Q: What does r²SCAN give for an O atom (bonded to 4 In; 3.48 Å from the defect) at interstitial H (charge -1; as H on metal; nearest metals In at 1.8 Å, In at 1.9 Å, In at 2.9 Å, In at 3.0 Å and Ga at 3.7 Å) in a-InGaO (In:Ga = 2:1) (remark: not checked against measurements; a learned potential made the glass; usually not the lowest form at this charge; without the cell's charged background, about 0.2 eV higher per unit of positive charge; with the core hole its sign may differ)?
A: The O 1s BE shift (initial state only) vs. mean O BE of the defect-free film is 0.01 eV and the initial-state O 1s core-level shift (CLS) from the same atom's binding energy in the pristine structure is 0.00 eV.

Task: estimate the r²SCAN+rVV10 result for a 6-atom Nb cluster on α-cristobalite SiO2(101) with 4.9 single silanols per nm² (lowest heaped or upright form).
Answer: minimum intra-cluster Nb-Nb bond length 2.40 Å, shortest distance to a surface O atom 2.20 Å, total Bader charge of the cluster 1.19 e, net Hirshfeld spin moment of the cluster 0.0 μ_B and adhesion energy relative to the free cluster frozen in its supported geometry (positive = bound) 3.43 eV

Task: estimate the HSE06 on r²SCAN geometries result for an O atom (bonded to 2 Ga and 2 Zn; to 1 Ga and 2 Zn without the defect; 2.68 Å from the defect) at an O vacancy holding two H (charge 0; as two H on metals; the missing O was bonded to 4 Zn; nearest metals Zn at 2.0 Å, Zn at 2.1 Å, Zn at 2.4 Å, Zn at 2.8 Å and Zn at 2.9 Å) in a-GaZnO (Ga:Zn = 1:5) (remark: such values missed their lab check; a learned potential made the glass; includes a lasting rearrangement of the glass).
Answer: ¹⁷O quadrupolar coupling constant C_Q 1.76 MHz

Q: What does PBEsol on HSE06 geometries give for F on O's site next to N on O's site in monoclinic ZrO2 (P21/c) (charge +1, spin 1/2, on the O site with 3 Zr at a mean 2.09 Å and the O site with 3 Zr at a mean 2.09 Å, about C1 symmetry, nucleus: Zr with 5 O at 2.05 to 2.22 Å, 1 N at 2.13 Å and 1 F at 2.35 Å, 2.13 Å from the atom with the most spin) (remark: this charge is never the stable one; the isotropic part lacks core polarization)?
A: The axial hyperfine parameter b of ⁹¹Zr (defined by A∥ = a + 2b) is -0.65 MHz.

Task: estimate the r²SCAN molecular dynamics result for the recoil ejection of HfCl from the surface of monoclinic HfO2(-111), initially bare, with O replaced by 2 Cl at 1.5 per nm² (kick along the outward normal to the group HfCl as a whole with ligands that it shared with its neighbours, which has 6 Hf-O, 1 Hf-Cl and 1 Cl-Hf bonds to the surface and whose Hf lies 2.49 Å below the highest atom, 1.31 nm² cell at 0 K, one trajectory after a recoil of 24.13 eV, the departing fragment being the kicked atoms with any ligands that hung on them, less any that have broken away).
Answer: E⊥ of the departing fragment at 12.79 fs 21.92 eV, E⊥ of the departing fragment at 23.01 fs 19.47 eV, E⊥ of the departing fragment at 35.84 fs 16.69 eV, E⊥ of the departing fragment at 49.49 fs 14.16 eV, E⊥ of the departing fragment at 64.42 fs 12.14 eV and E⊥ of the departing fragment at 79.08 fs 10.40 eV

Task: estimate the r²SCAN result for substitutional C on an O site with added H near the amorphous Al2O3/amorphous InGaZnO4 interface (6.9 Å into the amorphous InGaZnO4 from interface 1) (remark: one site in one model; shallow levels aren't counted; the passivant doesn't stay bonded at the defect; includes a wider rearrangement of the stack; its depth differs with its charge).
Answer: stable defect charge from VBM to CBM of amorphous InGaZnO4 7 e

Task: estimate the PBEsol on HSE06 geometries result for Mn on Si's site in 3C-SiC (F-43m) (3C polytype, charge +1, spin 1, about Td symmetry, nucleus: Mn with 4 C at 1.92 Å, part of the defect and with the most spin) (remark: not checked against measurements; may be spin-contaminated).
Answer: nuclear quadrupole coupling constant of ⁵⁵Mn 0.00 MHz

Task: estimate the HSE06-D3(BJ)//r²SCAN+rVV10 result for the ligand transfer F* + Si(CH3)3(OCH3) → OCH3* + SiF(CH3)3, which hands OCH3 to a top Al atom (originally bonded to 3 O and 3 F) on surface-fluorinated α-Al2O3(0001), 15.3 F nm⁻² (1.37 nm² cell) (remark: r2SCAN+rVV10 missed its lab check on barriers; a surface atom is also pulled from its site).
Answer: intrinsic activation energy (relative to the adsorbed reactant) 2.58 eV, apparent activation barrier relative to the separated reactants 2.08 eV and barrier for the reverse step, starting from the adsorbed products 0.75 eV

Task: estimate the rev-vdW-DF2 result for NH adsorbed on Rh(100) (remark: this method missed its lab check).
Answer: formation energy w.r.t. NH3(g) + H2(g) -0.46 eV

Q: What does HSE give for a normally bonded Si-N pair near the polar-face 4H-SiC/nitrided SiO2 interface (1.6 Å into the amorphous SiO2 from interface 1, the Si face, (0001), of 4H-SiC against nitrided SiO2, total charge 0, reaction: Si-N + H2 → Si-H + H-N) (remark: one path at one site in one model; may include a change elsewhere in the stack; not checked against measurements)?
A: The forward activation energy is 2.24 eV, the energy of the transition state relative to the final state is 1.40 eV and the reaction energy is 0.84 eV.

Task: estimate the r²SCAN+rVV10//rev-vdW-DF2 result for the reaction Ru(Me-amd)2(CO)2* → Ru(Me-amd)2(CO)* + CO* on Al-terminated RuAl(100) precovered with 14.9 Al per nm² (1.61 nm² cell, Me-amd: N,N'-dimethylacetamidinate) (remark: the same calculation in rev-vdW-DF2 missed its lab check on clean surfaces' barriers; the saddle has no imaginary mode on a rigid slab; the surface itself rearranges; the layer is metastable; an earlier saddle may be higher).
Answer: saddle-point energy with respect to the gaseous reactant -1.59 eV

Task: estimate the PBEsol on HSE06 geometries result for a Se substitutional on N in beta-trisilicon tetranitride (P63/m, #176) (charge -2, spin 1/2, on the N site with 3 Si at a mean 1.74 Å, about C1 symmetry, nucleus: Si with 4 N at 1.70 to 1.75 Å, 5.51 Å from the atom with the most spin) (remark: this charge is never the stable one).
Answer: net unpaired spin inside the atomic Voronoi polyhedron 0.005 electrons